Fe2BaH6 [P6/mmm] was studied in PET-OMat-S (machine-learned potential), where its shear modulus (Hill average) equals 26.20 GPa, its Young's modulus (Hill average) equals 66.55 GPa, its elastic constant C11 equals 96.28 GPa, its elastic constant C12 equals 32.72 GPa, its elastic constant C13 equals 26.21 GPa and its elastic constant C33 equals 75.65 GPa.

Zn4Ba2SiGe3O14 [Pm] was studied in MACE-MPA-0 (machine-learned potential), where its shear modulus (Hill average) equals 26.28 GPa, its Young's modulus (Hill average) equals 71.30 GPa, its highest zone-centre vibration of the computed cell equals 931.1 cm⁻¹, its energy of mixing from BaZn2Si2O7 and BaZn2Ge2O7 in the Cmcm structure equals 0.838 meV/atom, its Poisson's ratio (Hill average) equals 0.356 and its longitudinal speed of sound in a polycrystal equals 5.118 km/s.

Sn2Ge4Te5S [Pm] was studied in MACE-MPA-0 (machine-learned potential), where its shear modulus (Hill average) equals 8.18 GPa, its Young's modulus (Hill average) equals 21.02 GPa, its highest zone-centre vibration of the computed cell equals 243.5 cm⁻¹, its energy of mixing from SnGe2Te3 and SnGe2S3 in the P21/m structure equals -1.567 meV/atom, its Poisson's ratio (Hill average) equals 0.284 and its longitudinal speed of sound in a polycrystal equals 2.240 km/s.

Within MACE-MPA-0 (machine-learned potential), Ni2Pt9Cu3W2 [Fmm2] is found to have a shear modulus (Hill average) of 82.83 GPa, a Young's modulus (Hill average) of 222.8 GPa, a highest zone-centre vibration of the computed cell of 210.4 cm⁻¹, an energy of mixing from WPt6Ni and WCu6Ni in the P4/mmm structure of -53.26 meV/atom, a Poisson's ratio (Hill average) of 0.345 and a longitudinal speed of sound in a polycrystal of 4.466 km/s.

Ag2Pt7 [P-31m] was studied in PET-MAD-S 1.6 (machine-learned potential), where its shear modulus (Hill average) equals 49.51 GPa, its Young's modulus (Hill average) equals 137.1 GPa, its elastic constant C11 equals 307.3 GPa, its elastic constant C12 equals 166.2 GPa, its elastic constant C13 equals 145.2 GPa and its elastic constant C33 equals 256.5 GPa.

PtGaGe [F-43m] was studied in MACE-MPA-0 (machine-learned potential), where its shear modulus (Hill average) equals 21.77 GPa, its Young's modulus (Hill average) equals 60.85 GPa, its elastic constant C11 equals 119.0 GPa, its elastic constant C12 equals 88.85 GPa, its elastic constant C44 equals 27.88 GPa and its Poisson's ratio (Hill average) equals 0.397.

Al3Ga2As3Sb2 [I-4m2] was studied in PET-MAD-S 1.6 (machine-learned potential), where its shear modulus (Hill average) equals 35.00 GPa, its Young's modulus (Hill average) equals 87.71 GPa, its elastic constant C11 equals 111.5 GPa, its elastic constant C12 equals 23.07 GPa, its elastic constant C13 equals 42.85 GPa and its elastic constant C33 equals 92.42 GPa.

BaPt2AsSb [P21/m] was studied in PET-OMAD-S (machine-learned potential), where its shear modulus (Hill average) equals 22.46 GPa, its Young's modulus (Hill average) equals 62.44 GPa, its Poisson's ratio (Hill average) equals 0.390, its longitudinal speed of sound in a polycrystal equals 3.390 km/s, its transverse speed of sound in a polycrystal equals 1.440 km/s and its elastic Debye temperature equals 172.4 K.

Within PET-OMAD-S (machine-learned potential), Ta4HfC3N [Cm] is found to have a shear modulus (Hill average) of 130.8 GPa, a Young's modulus (Hill average) of 334.0 GPa, a highest zone-centre vibration of the computed cell of 681.8 cm⁻¹, an energy of mixing from HfTa4N4 and HfTa4C4 in the I4/m structure of 3.826 meV/atom, a Poisson's ratio (Hill average) of 0.277 and a longitudinal speed of sound in a polycrystal of 5.395 km/s.

Within GGA-PBEsol, Ba2GeO2Te2 [P21/m] is found to have a shear modulus (Hill average) of 20.91 GPa, a Young's modulus (Hill average) of 53.18 GPa, a Poisson's ratio (Hill average) of 0.272, a longitudinal speed of sound in a polycrystal of 3.350 km/s and a transverse speed of sound in a polycrystal of 1.875 km/s.

Within GGA-PBEsol, Ba2IrZnO6 [Fm-3m] (remark: not the ground state) is found to have a shear modulus (Hill average) of 60.75 GPa, a Young's modulus (Hill average) of 159.4 GPa, an elastic constant C11 of 197.2 GPa, an elastic constant C12 of 112.9 GPa, an elastic constant C44 of 77.61 GPa and a Poisson's ratio (Hill average) of 0.312.

Within MACE-MPA-0 (machine-learned potential), GaLa3O [P4/mmm] (remark: doubtful: it relaxed to a cell whose proportions differ from the given one's by over 8%) is found to have a shear modulus (Hill average) of 21.79 GPa, a Young's modulus (Hill average) of 58.24 GPa, an elastic constant C11 of 84.20 GPa, an elastic constant C12 of 40.44 GPa, an elastic constant C13 of 52.84 GPa and an elastic constant C33 of 72.69 GPa.

SnLi2S3 [Cc] was studied in SevenNet-0 (machine-learned potential), where its shear modulus (Hill average) equals 12.40 GPa, its Young's modulus (Hill average) equals 32.16 GPa, its highest zone-centre vibration of the computed cell equals 345.6 cm⁻¹, its Poisson's ratio (Hill average) equals 0.297, its longitudinal speed of sound in a polycrystal equals 3.935 km/s and its transverse speed of sound in a polycrystal equals 2.114 km/s.

AlHg2ZnSr2 [P-6m2] was studied in PET-MAD-S 1.6 (machine-learned potential), where its shear modulus (Hill average) equals 19.01 GPa, its Young's modulus (Hill average) equals 48.81 GPa, its elastic constant C11 equals 82.43 GPa, its elastic constant C12 equals 31.99 GPa, its elastic constant C13 equals 29.66 GPa and its elastic constant C33 equals 33.44 GPa.

Within GGA-PBEsol, BeMn3Se4 [P-43m] (remark: not the ground state) is found to have a shear modulus (Hill average) of 16.99 GPa, a Young's modulus (Hill average) of 46.60 GPa, a highest zone-centre vibration of the computed cell of 430.4 cm⁻¹, a largest spin moment on one atom of 4.309 μB, an energy of mixing from BeSe and MnSe in the F-43m structure of 17.46 meV/atom and a Poisson's ratio (Hill average) of 0.371.

Ir5Mo4Mg [P4/mmm] was studied in SevenNet-l3i5 (machine-learned potential), where its shear modulus (Hill average) equals 98.38 GPa, its Young's modulus (Hill average) equals 260.1 GPa, its elastic constant C11 equals 382.2 GPa, its elastic constant C12 equals 127.6 GPa, its elastic constant C13 equals 208.5 GPa and its elastic constant C33 equals 337.9 GPa.